DFT-PBEsol run on MgSnN2 (space group I-42d) finished: θD^el = 470.9 K
DFT (LDA) run on ScSbO4 (space group P2_1/c) (remark: doubtful: it includes the strain energy of another functional's geometry) finished: enthalpy of formation = -2.73 eV per atom
PET-MAD-S 1.6+D3(BJ) (machine-learned potential) run on AcGaF6 (space group R-3m), at a pressure of 8 GPa finished: V/N = 11.8 A^3/atom
rVV10 run on ordered Ga2Se0.5S2.5 (space group Cm) finished: enthalpy of formation = -0.66 eV per atom
WC run on Heusler HfPd2In finished: D(E) averaged from about 0.2 eV below to about 0.2 eV above EF = 0.590 states/eV per atom, mean carrier speed at the Fermi energy = 4.610 10⁵ m/s
hybrid DFT (HSE06) run on rock-salt ScSe, +0.75% equibiaxial strain in (110) finished: lowest ω_opt(Γ) (< 0 if imaginary) = 234.8 cm-1
DFT (r2SCAN) run on BiTeF (space group P6_3mc) finished: lowest ω_opt(Γ) (< 0 if imaginary) = 10.21 cm-1, mean high-frequency relative permittivity = 8.085, static refractive index n(0) averaged over directions = 2.843
optB88-vdW run on HfZr4S3Se7 (space group P3m1) finished: enthalpy of formation = -1.55 eV per atom